crystal; system; functional; remark; result
a-In-Ga-O (cation ratio In:Ga = 3:1); "O atom (bonded to 3 In and 1 Ga; 2.58 Å from the defect) at an O vacancy with one H 2.3 Å away (charge -1; as H on metal; the missing O was bonded to 3 In; the metals nearest to the vacant site are In at 1.3 Å, In at 2.0 Å, In at 2.5 Å, In at 3.7 Å and In at 3.8 Å)"; DFT (r2SCAN); "not checked against measurements; a learned potential made the glass; the structure isn't a minimum in HSE06; it may ionize in a larger cell; metals trap two of the electrons, and in HSE06 such forms are almost never as stable as charge +1; without the cell's charged background, about 0.2 eV higher per unit of positive charge; with the core hole its sign may differ"; "O 1s binding energy shift without final-state effects, relative to the O average in the defect-free film 0.03 eV; O 1s BE shift (initial state only, same atom, defective minus pristine) -0.14 eV"
Rh(CH₂CHCH₂)(CH₂CHCH) adsorbed on the Rh(100) surface; -; optB88-vdW//rev-vdW-DF2; the same calculation in rev-vdW-DF2 missed its lab check; E_form (ref. Rh(s), CH₄(g), H₂(g)) 4.32 eV
hydroxylated monoclinic ZrO₂(1̄11), with 4.5 bridging OH per nm²; reaction O-H* + Zr(OMe)4 → O-Zr(OMe)3* + MeOH (first ligand exchange), simulation cell of area 1.33 nm²; RPBE//r²SCAN+rVV10; "not checked against measurements; includes a rearrangement of the surface"; initial-state adsorption energy ΔE_ads (negative if energetically favourable) -1.26 eV
intact Si-O bond near the SiO₂/4H-SiC interface on the (112̄0) face; 0.2 Å into the 4H-SiC from interface 1, total charge 0, reaction: Si-O + H2O → Si-OH + H-O; RPBE; "one path at one site in one model; may include a change elsewhere in the stack; not checked against measurements"; "IS energy referenced to the separated reactants, neutral site and gas-phase H₂O 0.36 eV; ETS relative to neutral site + H₂O(g) 3.91 eV"
exchange reaction NiHCl(g) + AlH₃(g) → NiH₂(g) + AlH₂Cl(g); -; collision-limit rate theory on ωB97M-V//ωB97X-D3(BJ); "not checked against measurements; no saddle was found, and the real rate may be far lower; a ground state's spin is unsure; the pair may be trapped as a complex"; "decadic logarithm of an upper limit on the reaction rate constant in cm³ per molecule per second at 100 °C in the high-pressure limit -9.3; decadic logarithm of an upper limit on the reaction rate constant in cm³ per molecule per second at 200 °C in the high-pressure limit -9.3; decadic logarithm of an upper limit on the reaction rate constant in cm³ per molecule per second at 300 °C in the high-pressure limit -9.3; decadic logarithm of an upper limit on the reaction rate constant in cm³ per molecule per second at 400 °C in the high-pressure limit -9.2"
bare anatase TiO2(101); C atom (bonded to O and 2 C) of intact adsorbed hexafluoroacetylacetone (enol), coverage 0.86 per nm²; PBEsol ΔSCF on r²SCAN+rVV10 geometries; "not checked against measurements; at best metastable, as a reacted form is lower"; ΔEB(C 1s) vs. C bonded to O and 2 C in Hhfac(g) (heavy-neighbor distances 1.23, 1.43 and 1.54 Å) -2.46 eV
gaseous MoH(C2H5)CpI(CO)2; -; ωB97X-D3(BJ); -; permanent dipole moment 5.54 D
wurtzite AlN with Mg on 16.7% of the cation sites and Ti on 16.7% of the cation sites; (0001) film at +3% biaxial strain, one quasi-random Al32Mg8Ti8N48 cell, uniform polarization reversal through the layered hexagonal structure; DFT (LDA); "the same calculation in r2SCAN+rVV10 missed its lab check; real films switch at far lower fields"; "theoretical intrinsic coercivity from the steepest slope of the polarization-reversal path, forward 5.9 MV/cm; ideal coercive field from the steepest point of the switching energy profile, backward 5.6 MV/cm"
SiO₂ on (001)-oriented Si; Si dangling bond (backed by three Si, a centre of the Pb family) near the interface, 0.9 Å into the Si from interface 1, total charge 0, reaction: Si-Cl + H2O → Si-OH + HCl; DFT (r2SCAN); "one path at one site in one model; the products have a lower arrangement; not checked against measurements"; product-state energy referenced to the isolated neutral passivated defect and gaseous H₂O 1.34 eV
bare TiN(100); "surface Ti atom (bonded to 5 N, and to Ga of the adsorbate; level with the adsorbate-free surface's top heavy atom) beside the adsorbed product of the step GaMe3 → GaMe2* + Me*, coverage 0.86 per nm²"; r²SCAN ΔSCF on r²SCAN+rVV10 geometries; "its lab check passed, but had no case like this; the program warned about the relaxation's electronic state; its calibration, in a metal, may not carry over; the product may have lower forms"; BE(Ti 2p3/2) relative to the Fermi edge with single-line experimental calibration 454.76 eV
reaction [WO₂(C₂H₃O₂)(OH)₂(H₂O)]⁻ + C₂H₄O₂ ⇌ [WO₂(C₂H₃O₂)₂(OH)(H₂O)]⁻ + H₂O in aqueous solution; ligand, in any protonation state: acetate; DLPNO-CCSD(T)/CBS//B3LYP-D4 plus ωB97M-V/SMD solvation with no outer waters; not checked against measurements, and ωB97M-V/SMD's mean absolute error on binding constants is 9.3 log units; log Keq at 25 °C -0.1
GeSe glass; reaction Ge-Se + H2O → Ge-OH + H-Se of one molecule with one Ge-Se bond, single representative bond, d(Ge–Se) = 2.37 Å, ∠Ge–Se–Ge = 107°, attacked Ge bonded to 2 Se + 2 Ge, leaving Se to 2 Ge; r²SCAN+rVV10; "barely checked against measurements; a learned potential made the glass; probably about 0.2 eV too low, to judge by coupled cluster on molecules; the highest of 2 saddles"; saddle-point energy (isolated molecule + pristine glass taken as zero) 1.47 eV
reaction Ni(CH2CHCH2)Cp(g) + 5 AlH3(N(CH3)3)(g) → NiAl3(s) + AlH2Cp(g) + AlH2(CH2CHCH2)(g) + 5 N(CH3)3(g) + 11/2 H2(g); -; optB88-vdW//rev-vdW-DF2; this method missed its lab check, putting depositions too far uphill; "electronic energy change of the reaction, ΔE -0.08 eV; Gibbs reaction energy at 200 °C, all gases at 1 bar each -4.36 eV; Gibbs reaction energy at 300 °C, all gases at 1 bar each -5.18 eV; Gibbs reaction energy at 400 °C, all gases at 1 bar each -6.01 eV"
α-cristobalite SiO2(101) with 4.9 single silanols per nm²; "reaction O-SiH2(NHtBu)* + OH → O-SiH(NHtBu)* + H2O (hydrogen abstraction by a radical; following O-H* + SiH2(NHtBu)2 → O-SiH2(NHtBu)* + tBuNH2; the grafted Si is bonded to one O of the surface), 1.63 nm² cell"; RPBE//r²SCAN+rVV10; "not checked against measurements; no saddle was found"; overall Ea (max. rise from any state to a later state, incl. desorption) 0.05 eV
formation of [Zn(CH₂N₅)₂(OH)(H₂O)]⁻ from [Zn(CH₂N₅)₂(H₂O)₄] in aqueous solution with release of 2 H₂O and one H⁺; ligand, in any protonation state: 5-aminotetrazolate; r²SCAN-D4/SMD//B3LYP-D4 with 12 explicit outer waters; "the same calculation in ωB97M-V/SMD missed its lab check; the method's mean absolute error on like measurements is 2.6 log units"; pK_a at 25 °C 6.4
bond-breaking attack by aqueous F⁻ on the Si–O bond of the Hf-silicate model cluster Si(OH)₃–OHf(OH)₃; 3 added explicit waters, c(etchant) = 1 mol/L, along the associative path; ωB97M-V/SMD//B3LYP-D4; "this method missed its lab check; includes the metal's uptake of water; the metal may hold too few waters; forms with a further bridge, which can be much lower, were left out"; "ΔG of TS1 for Si-F bond formation at 25 °C with respect to the separate reactants -10.5 kJ/mol; Gibbs free energy of the first intermediate (adduct) relative to the separated reactants at 25 °C -16.2 kJ/mol; Gibbs energy ΔG at 25 °C of transition state 2 (2 hydrogen transfers) referenced to infinitely separated reactants 14.5 kJ/mol; ΔG(IM2) relative to isolated reactants (adduct, T = 25 °C) -21.2 kJ/mol; Gibbs free energy change from the isolated reactants to transition state 3 (silicon–oxygen bond scission) at 25 °C -2.9 kJ/mol"
amorphous mixed oxide of indium, gallium and zinc in the atomic proportions 4:1:1; "O atom (bonded to 2 In, 1 Ga and 1 Zn; 2.52 Å from the defect) at an O vacancy with one H 3.6 Å away (charge -1; as H on metal; the missing O was bonded to 2 In, 1 Ga and 1 Zn; the metals nearest to the vacant site are Zn at 1.8 Å, In at 1.8 Å, Zn at 2.5 Å, In at 2.7 Å and In at 3.5 Å)"; HSE06 on r²SCAN geometries; "such values missed their lab check; a learned potential made the glass; it may ionize in a larger cell; metals trap two of the electrons, and in HSE06 such forms are almost never as stable as charge +1; the sign means little, as η is near 1"; NQCC C_Q for ¹⁷O 3.00 MHz
amorphous In-Ga oxide (In:Ga = 1:5); "O atom (neighbours Ga at 1.95 Å (which has 3 O), Ga at 2.00 Å (5 O), In at 2.10 Å (3 O), In at 2.58 Å (5 O); 2.59 Å from the defect) at an O vacancy holding one H (charge -1; as H on metal; the missing O was bonded to 1 In and 2 Ga; nearest metals In at 1.8 Å, Ga at 2.0 Å, Ga at 2.2 Å, Ga at 3.3 Å and Ga at 3.5 Å)"; r²SCAN ΔSCF; "not checked against measurements; a learned potential made the glass; metals trap two of the electrons, and in HSE06 such forms are almost never as stable as charge +1; without the cell's charged background, about 0.2 eV higher per unit of positive charge"; O 1s core-level binding energy shift relative to the O average in the defect-free film -0.21 eV
C-type (bixbyite) In₂O₃(111) without adsorbates; "surface In atom (bonded to 5 O, and to Cl of the adsorbate; 1.3 Å below the adsorbate-free surface's top heavy atom) beside intact adsorbed MoO2Cl2, surface concentration Γ = 0.56 nm⁻²"; r²SCAN+rVV10; at best metastable, as a reacted form is lower; "smallest bonded In–O distance 2.09 Å; longest In–O bond length 2.27 Å; d(In–Cl_ads) 2.59 Å"
gas-phase formation of VOCl₂I and HCl from VOCl₃ and HI by protonolysis; -; CCSD(T)//ωB97X-D3(BJ); "the same calculation in ωB97M-V missed its lab check on activation energies; its basis overbinds saddles with such heavy atoms, so the barrier is probably too low"; ΔH‡(298 K) relative to separated reactants on the singlet surface 65.5 kJ/mol
Pt(acac)2-based thermal ALD of platinum on platinum (111) with HCOOH as the reactant gas; doses: 10 Pa for 2 s then 100 Pa for 10 s, with 5 s purges, acac: acetylacetonate; a mean-field microkinetic model on optB88-vdW//rev-vdW-DF2 (worse than guessing on published processes); "this model missed its lab check; the model has no sink for the precursor's carbon, so any that stays limits growth; no sign that the precursor is stable; near this end, growth that counts as self-limited may still rise with the dose"; atomic layer deposition window, upper temperature (scanned 50–400 °C) 350 °C
single MoS₂ sheet; one impact of a neutral 25 eV Ne atom, normal incidence, aim line 1.44 Å off one topmost S and 1.89 Å off a second topmost S, 0 K; RPBE molecular dynamics; "not checked against measurements; one trajectory, not a mean"; "kinetic energy of the transmitted Ne 3.80 eV; share of its energy that the transmitted Ne keeps 15.2 %"
the gas-phase dissociation TaCl4(NiPr2)⁺ → TaCl3(NiPr2) + Cl⁺; -; ωB97M-V//ωB97X-D3(BJ); "not checked against measurements; the ion is at best metastable"; energy of dissociation at 0 K 8.33 eV
bare Mo(110); "band of the Mo-C stretch of CH3 bonded to Mo and Si (mixed with the skeletal bend at Si bonded to three C and three Mo; one mode per cell) at the reacting site before the step F* + SiMe3* → SiMe3F (earlier: SiMe3F dissociates at its bond to F), 1.1 nm² cell"; r²SCAN+rVV10; such values missed their lab check in r2SCAN+rVV10; "band position (harmonic approximation) 336 cm^-1; harmonic band position after H → D exchange 293 cm^-1"